unmodified α-MoO$_3$(010) surface, etch step F2(g) → F (near the surface, with no covalent bond to it) + F (on 1 Mo) (F2 breaking its F-F bond), 1.29 nm² slab cell | transition-state theory on r2SCAN+rVV10 (remark: not checked against measurements; the slab may be too thin) | lg(r/s⁻¹) per free surface site at 25 °C, starting from the gas at a pressure of 1 Torr: -7.7 | lg(r/s⁻¹) per free surface site at 250 °C, starting from the gas at a pressure of 1 Torr: -3.3 | lg(r/s⁻¹) per free surface site at 600 °C, starting from the gas at a pressure of 1 Torr: -0.9 | log10 of the rate constant (s⁻¹) from the adsorbed state at 25 °C: -0.7
pristine (110) facet of InP, reaction Bi(CH3)3(g) → Bi(CH3)2* + CH3* (dissociative adsorption; Bi(CH3)2 goes to the P atom and CH3 to the In atom) at two bonded surface atoms (bare In and bare P), A$_{cell}$ = 1.47 nm² | rev-vdW-DF2//r2SCAN+rVV10 (remark: r2SCAN+rVV10 missed its lab check on barriers) | E(TS) − E(adsorbed reactants): 1.25 eV | relative energy of the TS (separated reactants = 0): 0.47 eV | E$_a$ (reverse): 1.77 eV
wurtzite-type ZnO(0001) with a hydroxyl coverage of 5.6 bridging OH per nm², reaction O-H* + SnCl4 → O-SnCl3* + HCl (first ligand exchange), A$_{cell}$ = 1.08 nm² | rev-vdW-DF2//r2SCAN+rVV10 (remark: not checked against measurements; other bonds change too; the polar slab has an unscreened field) | binding energy of the reactant to the surface (negative if bound): -2.59 eV | reaction energy after byproduct desorption, relative to the separated reactants: -1.13 eV | reaction energy from isolated reactants to adsorbed products (before desorption): -1.72 eV | ΔE for desorption of the volatile product: 0.59 eV
polar o-phase (Pca21) ZrO$_2$ containing uncompensated O vacancies at a site concentration of 3.12%, biaxially strained (-2%) (001) film, Zr$_{32}$O$_{62}$ cell, single-domain reversal with O anions crossing the cation planes, through the Pbcm structure | DFT-LDA (remark: not checked against measurements) | energy barrier to polarisation reversal, ΔE$_b$: 99.4 meV per formula unit | total energy change on polarization reversal with the dopant configuration frozen: 2.6 meV per formula unit | spontaneous polarisation along c, taken as half the switched charge: 64.1 μC cm⁻²